We ran DFT (PBEsol) on substitutional Sb on the Bi site (SbBi) in eulytite (bismuth orthosilicate) (1 out of 8) and found that its energy of substitution is 0.05 eV.
We ran r2SCAN+SOC on the Ir-Cu-Al compound Ir$_{2}$Cu$_{3}$Al$_{3}$ [P3m1, #156] and found that its average DOS within approximately ±0.4 eV of the Fermi level is 0.346 states/eV per atom.
We ran DFT (PBEsol) on a neutral Pt monovacancy (VPt) (site 3 of 4) in Zr-Fe-Pt compound Zr$_{2}$FePt$_{9}$ [P4/mmm, #123] (pure-element reservoirs, 24-atom supercell) (remark: not the ground state) and found that its defect formation energy is 2.34 eV.
When a (0 0 1) slab of TiNb$_{2}$Si$_{6}$ (titanium niobium silicide) [C222, #21] (film thickness 19.7 Å) is calculated with hybrid DFT (HSE06), the workfunction is 4.01 eV.
We ran DFT (PBEsol) on Ca2Ru2O7 [Imma] (remark: doubtful) and found that its average DOS within approximately ±0.4 eV of the Fermi level is 0.496 states/eV per atom, its spin polarization near the Fermi level is 7.06 % and its largest single-site spin moment (m$_{max}$) is 0.977 μB.
When a neutral As vacancy (4-fold site) in Ba2Ag4SbAs3 [P-4m2] (30-atom cell, from the pure elements) is calculated with SevenNet-0 (machine-learned potential), the defect formation energy is 0.09 eV.
We ran hybrid DFT (HSE06) on a (11$\bar{2}$0) slab of Al$_{2}$GaBP$_{4}$ [P3m1, #156] (film thickness 5.5 Å) and found that its ⟨d$_{NN}$⟩ is 2.176 angstrom, its vertical distance between the film's topmost and bottommost nuclei is 4.278 angstrom and its shortest interatomic distance d$_{min}$ is 1.892 angstrom.
We ran r2SCAN+D3(BJ) on MgZnBi [C2/m] and found that its average DOS within approximately ±0.2 eV of the Fermi level is 0.197 states/eV per atom.